According to WC, ZnGeCS (space group Pmm2) (remark: doubtful: the gap is so narrow that the bands may be inverted) has an electron effective mass m* of 0.26 m_e.

According to DFT (PBEsol), MgLa2O4 (space group I4/mmm) (+1.5% shear strain between [110] and [001]) has an electron effective mass m* of 0.55 m_e.

According to r2SCAN+D4, MgZnCl₄ (space group C2/m) (+1.6% (100) biaxial strain) has an electron effective mass m* of 0.49 m_e.

At the DFT-LDA level, LaSi2NbO8 (space group I-4m2) (remark: doubtful: the k-points may have missed a band edge, or a crossing of bands) shows an electron effective mass m* of 3.66 m_e.

At the DFT (PBEsol) level, cubic CsPbF₃ shows an electron effective mass m* of 0.40 m_e.

At the DFT (PBE) level, LiCuZrS₃ (space group Cmcm) shows an electron effective mass m* of 0.56 m_e.

According to DFT (PBEsol), La₂ScAlS₆ (space group P4/mmm) has an electron effective mass m* of 0.33 m_e.

According to DFT (PBEsol), TaNO (space group C2/m) has an electron effective mass m* of 1.10 m_e.